{"formula": "amorphous Si3N4 with 4.3 NH2 and 4.3 NH per nm²", "case": "reaction N-H* + AlEt3 → N-AlEt2* + C2H6 (AlEt3 = triethylaluminium), 1.16 nm² cell, gas at 10 Pa", "xc": "transition-state theory on optB88-vdW//r2SCAN+rVV10", "remark": "r2SCAN+rVV10 missed its lab check on sticking probabilities; its edge-sharing tetrahedra may be unusually reactive; one patch of a glass that a learned potential made; the slab has a lower form", "log10 of the site-normalised net rate (s⁻¹) at 150 °C, parallel reactions not considered": 1.3, "log10 of the site-normalised net rate (s⁻¹) at 250 °C, parallel reactions not considered": 3.3, "log10 of the site-normalised net rate (s⁻¹) at 350 °C, parallel reactions not considered": 3.7, "log10 of the site-normalised net rate (s⁻¹) at 450 °C, parallel reactions not considered": 2.9}
{"formula": "gas-phase dissociation IrCp(PMe3)⁺ → IrCp + PMe3⁺", "xc": "ωB97M-V//ωB97X-D3(BJ)", "remark": "not checked against measurements", "energy of dissociation at 0 K [eV]": 4.90}
{"formula": "monoclinic (P21/c) HfO2 with Co on 3.12% of the cation sites and compensating vacancies on 1.56% of the O sites", "case": "stress-free, one quasi-random Hf31CoO63 cell", "xc": "r2SCAN+rVV10", "mean static dielectric constant at fixed strain": 17.0, "smallest eigenvalue of the static εr tensor at zero strain change": 14.1, "intermediate principal low-frequency dielectric constant at constant strain, ionic plus electronic": 17.9, "ε_max^S (static, largest principal value)": 19.1}
{"formula": "amorphous SiO2 with 4.1 Si-CH3 per nm²", "case": "etch step (*O)3Si(CH3) + HF(g) + HF(g) → (*O)2SiF(CH3) + *OH + HF(g) (HF breaking the Si-O back bond, with a second HF as the proton's relay), at the Si that starts bonded to O at 1.62, O at 1.64, O at 1.67 and C at 1.85 Å, whose 1.62 Å bond breaks, 1.45 nm² cell", "xc": "rev-vdW-DF2//r2SCAN+rVV10", "remark": "not checked against measurements; one patch of a glass that a learned potential made; one site of one small amorphous model", "total adsorption energy of the two co-adsorbed reactants (negative for exothermic adsorption) [eV]": -0.88, "ΔE_rxn (separated reactants → separated products, best site found) [eV]": -2.04}
{"formula": "amorphous In-Ga-Zn oxide (In:Ga:Zn = 1:1:4)", "case": "Zn atom (bonded to 4 O; 3.88 Å from the defect) at an O vacancy holding one H (charge +1; as H on metal; the missing O was bonded to 1 In and 3 Zn; nearest metals Zn at 1.9 Å, Zn at 1.9 Å, Zn at 1.9 Å, In at 2.4 Å and Zn at 3.4 Å)", "xc": "LAK on r2SCAN geometries", "remark": "such values missed their lab check; a learned potential made the glass", "⁶⁷Zn quadrupolar coupling constant C_Q [MHz]": 18.6}
{"formula": "the sublimation In2(C6H12NO)2(Me)4(s) → In2(C6H12NO)2(Me)4(g) (C6H12NO has SMILES CC([O-])=NC(C)(C)C)", "case": "molecular crystal, space group P-1, hypothetical packing copied from the Al analogue", "xc": "rev-vdW-DF2", "remark": "this method missed its lab check on differences between like compounds", "change in zero-point vibrational energy (ZPVE) upon sublimation [kJ mol⁻¹]": -5.0}
{"formula": "lone Pt atom on a substrate-free pristine 1T-HfS₂ single layer", "xc": "rev-vdW-DF2 on r2SCAN+rVV10 geometries", "remark": "the same calculation in r2SCAN+rVV10 missed its lab check; may not be converged", "transition-state energy for penetration relative to the free atom [eV]": -2.46}
{"formula": "gaseous Fe(dmbd)", "case": "name: (2,3-dimethylbutadiene)iron", "xc": "r2SCAN-D4//ωB97X-D3(BJ)", "remark": "not checked against measurements", "ionization energy without geometry relaxation [eV]": 6.54, "adiabatic ionization energy [eV]": 6.25, "vertical electron affinity [eV]": 0.48}
{"formula": "gas-phase reaction Zr(MeCp)(OtBu)3 → Zr(MeCp)(OH)(OtBu)2 + Me2C=CH2", "xc": "transition-state theory on ωB97M-V//PBE0-D3(BJ)", "remark": "not checked against measurements", "lg(k∞/s⁻¹) at T = 200 °C": -14.7, "lg(k∞/s⁻¹) at T = 300 °C": -9.8, "lg(k∞/s⁻¹) at T = 400 °C": -6.4}
{"formula": "Ru(C2H5)Cp(CO)2 adsorbed on Ru(0001) precovered with 5.0 C2H5 per nm²", "case": "in-plane cell area 1.59 nm²", "xc": "rev-vdW-DF2", "remark": "this method missed its lab check on clean surfaces; the layer rearranges into a higher form than its reference, and a lower one may exist; the search may have missed a lower arrangement of the layer; it binds differently on the clean surface", "ΔΔE_ads vs. clean surface (positive = weaker binding) [eV]": 1.68}
{"formula": "reduced-density amorphous InGaZnO₄ (ρ = 5.53 g cm⁻³)", "case": "O atom (neighbours Ga at 1.85 Å (which has 3 O), Zn at 1.94 Å (4 O), In at 2.12 Å (6 O); 2.89 Å from the defect) at an O vacancy (charge 0; the missing O was bonded to 1 In, 1 Ga and 1 Zn; nearest metals Ga at 1.6 Å, In at 1.8 Å, Zn at 1.9 Å, Zn at 3.1 Å and Zn at 3.1 Å), convolved with a 1 eV broadening function, energies calibrated on the observed peak of ZnO", "xc": "r2SCAN with half a core hole", "remark": "such values missed their lab check; a learned potential made the glass; includes a lasting rearrangement of the glass", "O K-edge onset energy (σ = 0.25 Mb) [eV]": 531.40, "centroid energy of the O K-edge absorption spectrum between 528 and 548 eV [eV]": 538.81, "location of the 1st of 4 maxima in the O K-edge absorption cross-section [eV]": 533.5, "E_peak (O K-edge XAS, 2nd of 4 peaks) [eV]": 537.1, "hν at O K-edge XAS peak 3 of 4 [eV]": 540.1, "oxygen K-edge absorption peak energy (4th of 4 peaks) [eV]": 544.1}
{"formula": "polar orthorhombic (Pca21) Hf0.5Zr0.5O2 with Er on 12.5% of the cation sites and compensating vacancies on 3.12% of the O sites", "case": "stress-free, one quasi-random Hf14Zr14Er4O62 cell, single domain, axis 1 the long one and 3 along the polarization as counted from fluorite", "xc": "r2SCAN+rVV10", "remark": "not checked against measurements; functionals disagree widely", "e33 piezoelectric coefficient [C/m2]": -0.71}
{"formula": "clean (0001) surface of ruthenium in comparison with amorphous SiO₂ bearing 4.1 OH per square nanometer", "case": "initial uptake of (2,4-dimethylpentadienyl)(ethylcyclopentadienyl)ruthenium after the inhibitor bis(dimethylamino)dimethylsilane (100 Pa; a layer with a one-molecule gap in each cell wherever it stays), partial pressure of the precursor: 10 Pa", "xc": "transition-state theory on r2SCAN+rVV10 (no better than guessing on published processes)", "remark": "this method missed its lab check on sticking probabilities; first steps on ideal surfaces, not a film's selectivity; one patch of a glass that a learned potential made; the slab has a lower form; this approach missed its lab check on selectivity; uptake on Ru(0001) may be too high; uptake on SiO2 is rough", "log10 of the ratio of the uptake rate on Ru(0001) to that on SiO₂ at 150 °C": 12.7, "log10 of the ratio of the uptake rate on Ru(0001) to that on SiO₂ at 250 °C": 10.1, "log10 of the ratio of the uptake rate on Ru(0001) to that on SiO₂ at 350 °C": 8.7}
{"formula": "gas-phase reaction Al(CH3O)(CH3)2 → AlH(CH3)2 + HCHO", "xc": "PBE0-D3(BJ)", "magnitude of the imaginary frequency at the transition state [cm⁻¹]": 325, "C–H distance in the transition state, breaking bond [Å]": 2.317, "Al–O distance in the transition state, breaking bond [Å]": 2.045, "Al···H distance in the TS geometry (bond making) [Å]": 1.645}
{"formula": "baddeleyite-type hafnium(IV) oxide", "case": "Ba replacing Hf (BaHf), N↑ − N↓ equivalent to 1 μB at q = +1 and 0 μB at q = 0", "xc": "r2SCAN + one-dimensional multiphonon theory with HSE06 coupling", "remark": "the host also self-traps holes; from an extrapolated curve; near or past the s-wave limit, so it only shows fast capture; such values missed their lab check badly, and real capture can be far faster", "direct multiphonon-emission cross section for valence-band hole capture at 300 K, q = 0 [cm²]": 5.8e-16}
{"formula": "the gas-phase dissociative ionization e⁻ + MgCl(NHMe) → MgCl⁺ + NHMe + 2 e⁻", "xc": "PBE0-D3(BJ)//ωB97X-D3(BJ)", "remark": "not checked against measurements", "0 K thermochemical limit for the reaction [eV]": 10.73}
{"formula": "clean molybdenum (110) surface", "case": "reaction Mo(NtBu)2(NMe2)2 → Mo(NtBu)2(NMe2)* + NMe2* (Mo(NtBu)2(NMe2)2 = bis(tert-butylimido)bis(dimethylamido)molybdenum) at a full inhibitor layer of acetylacetone (enol) (bound by Hacac → C5H7O2* + ½ H2; 3.3 per nm²), less one molecule per cell,, lateral cell area 1.54 nm², under 10 Pa of gas", "xc": "transition-state theory on r2SCAN+rVV10", "remark": "not checked against measurements; a product has no bond to the surface, and might desorb; the product can fall back, so it assumes a further step that takes 1 s; with estimated vibrations", "log10 of the site-normalised net rate (s⁻¹) at 150 °C, parallel reactions not considered": -15.7, "log10 of the site-normalised net rate (s⁻¹) at 250 °C, parallel reactions not considered": -14.2, "log10 of the site-normalised net rate (s⁻¹) at 350 °C, parallel reactions not considered": -14.5}
{"formula": "HF adsorbed on Si-terminated CoSi2(111)", "xc": "r2SCAN+rVV10//rev-vdW-DF2", "remark": "the same calculation in rev-vdW-DF2 missed its lab check on binding energies", "harmonic Gibbs free energy of adsorption at 10 Pa and 200 °C [eV]": 0.70, "harmonic Gibbs free energy of adsorption at 10 Pa and 300 °C [eV]": 0.89, "harmonic Gibbs free energy of adsorption at 10 Pa and 400 °C [eV]": 1.07}
{"formula": "bare Cu(111) substrate", "case": "ordered monolayer of the alkyne C6H10 (R-C≡CH → RCC* + ½ H2, R = butyl)", "xc": "rev-vdW-DF2", "remark": "not checked against measurements; a small difference, which magnifies errors", "energy change per molecule added on taking the packing density from 3.64 to 4.55 per nm² (negative if energy is released) [eV]": -0.7, "energy change per molecule added on taking the packing density from 4.55 to 5.21 per nm² (negative if energy is released) [eV]": -0.9}
{"formula": "B4C", "sg": "Cm", "case": "interstitial Si", "xc": "HSE06", "remark": "a lower state may be missing; the host's gap may be too narrow; this method missed its lab check", "(4+/2+) charge transition level above the VBM [eV]": 0.73, "(4+/2+) charge transition level below the CBM [eV]": 3.07}
{"formula": "zincblende SiGe", "sg": "F-43m", "case": "Si self-interstitial (Siᵢ), ordered alloy, q = +1, S = 1/2, approximately C1 symmetry", "xc": "HSE06", "remark": "this charge is never the stable one; sensitive to the k-mesh", "total spin-up minus spin-down population of the Ge atoms [electrons]": 0.36, "total spin-up minus spin-down population of the Si atoms [electrons]": 0.64}
{"formula": "dissociative electron ionisation of an isolated SFCl molecule giving neutral SCl, F⁺ and 2 outgoing electrons", "xc": "r2SCAN-D4//ωB97X-D3(BJ)", "remark": "not checked against measurements", "0 K thermochemical limit for the reaction [eV]": 21.02}
{"formula": "non-polar orthorhombic (Pbcn) HfO2 with W on 6.25% of the cation sites and compensating vacancies on 3.12% of the cation sites", "case": "stress-free, one quasi-random Hf29W2O64 cell", "xc": "HSE06 on r2SCAN+rVV10 geometries", "remark": "not checked against measurements", "energy relative to the polar o-phase (Pca2_1) [meV per formula unit]": -13.1}
{"formula": "zinc monoxide", "case": "Ni replacing Zn (NiZn), charge state +1, 3 unpaired electrons", "xc": "r2SCAN", "off-center displacement of Ni [Å]": 0.00}
{"formula": "a-TiO₂ (4.1 OH/nm²)", "case": "reaction [C4H10O3P]H* + HfCl4 → [C4H10O3P]HfCl3* + HCl at a full inhibitor layer of butylphosphonic acid (bound by BuPO3H2 + OH* → PC4H10O3* + H2O; 3.4 per nm²), less one molecule per cell,, A = 1.46 nm² per cell", "xc": "ωB97M-V//r2SCAN+rVV10", "remark": "not checked against measurements; one patch of a glass that a learned potential made; the reference layer relaxed to a lower form; the separated products may be too high", "reaction energy from the separated reactants to the separated products [eV]": -1.00}
{"formula": "MeNH2 adsorbed on Si(100)-(2×1), with one H on each dimer atom", "case": "coverage 0.85 per nm², intact", "xc": "RPA+rSE@PBEsol//r2SCAN+rVV10", "remark": "not checked against measurements", "E_ads (negative for stable adsorption) [eV]": -0.31}
{"formula": "hydrogenated amorphous silicon carbonitride (SiCN:H) with 39% H (modelled as Si36N22C28H54)", "case": "reaction Si-C + NH3 → Si-NH2 + H-C of one molecule with one Si-C bond, at one 1.96 Å bond picked for a low transition state, with the attacked Si bonded to 1 N and 3 C, and the leaving C to 1 H and 3 Si at angles of 102°, 111° and 121° to the bond", "xc": "r2SCAN+rVV10", "remark": "this method missed its lab check on reaction energies; the glass is a bond-switching model", "Gibbs free energy of reaction at 25 °C with each gas at 1 bar [eV]": -0.32, "Gibbs free energy of reaction at 400 °C with each gas at 1 bar [eV]": 0.27, "Gibbs free energy of reaction at 900 °C with each gas at 1 bar [eV]": 1.00}
{"formula": "orthorhombic Ta₂P", "sg": "Pnnm", "xc": "rev-vdW-DF2", "top of the phonon spectrum, neglecting LO/TO splitting [cm⁻¹]": 427, "zero-point vibrational energy [eV/atom]": 0.039, "S_vib at 298 K per mole of formula units [J/(mol K)]": 89.7}
{"formula": "Cu_5 cluster on the clean InP(110) surface", "case": "most stable cluster geometry obtained, surface reaction not included", "xc": "r2SCAN+rVV10", "remark": "this method missed its lab check; may include a change of the surface itself; an atom lies within the surface; rests on an intact structure that is metastable against reacting with the surface", "energy per atom above the bulk-metal reference [eV]": 0.88, "cluster binding energy per atom with respect to atoms in vacuum (> 0 if bound) [eV]": 3.25, "fragmentation energy into adsorbed clusters of 3 and 2 atoms [eV]": 0.37}
{"formula": "a shorted capacitor of wurtzite Al0.67Sc0.33N (0001) between Al(111) electrodes", "case": "16 cation planes thick, ordered alloy with zigzag chains of the rarer cation, fcc Al strained to fit the film, abrupt single-domain model, planes counted from the interface that the polarization points away from", "xc": "r2SCAN+rVV10", "remark": "not checked against measurements; an electrode reconstructed", "out-of-plane component of the cation–anion relative polar displacement for cation layer 1 [Å]": 0.49, "out-of-plane component of the cation–anion relative polar displacement for cation layer 2 [Å]": 0.51, "out-of-plane component of the cation–anion relative polar displacement for cation layer 3 [Å]": 0.51, "out-of-plane component of the cation–anion relative polar displacement for cation layer 4 [Å]": 0.51, "out-of-plane component of the cation–anion relative polar displacement for cation layer 5 [Å]": 0.51, "out-of-plane component of the cation–anion relative polar displacement for cation layer 6 [Å]": 0.51}
{"formula": "SiBr on Si-terminated TaSi₂(10-12)", "xc": "RPBE//rev-vdW-DF2", "remark": "the same calculation in rev-vdW-DF2 missed its lab check", "formation energy w.r.t. SiH₄(g) + HBr(g) + H₂(g) [eV]": -1.11}
{"formula": "interstitial hydrogen in amorphous indium gallium zinc oxide (In:Ga:Zn = 1:1:2)", "case": "162-atom supercell, sample 4, EF at the CBM, referenced to ½H₂", "xc": "HSE06 (relaxed in HSE06)", "remark": "a learned potential made the glass; the activation energy is too high, to judge by measurements", "sum of the lowest formation energy and the long-range migration barrier, charge +1 [eV]": 0.31}